Computed values

Crystal; Symmetry; Theory; Volume [Å³/atom]
Mo3Si4; I4/mmm; r2SCAN; 13.7
Al2Os2Ru4MgSi7; P-1, No. 2; r2SCAN; 14.1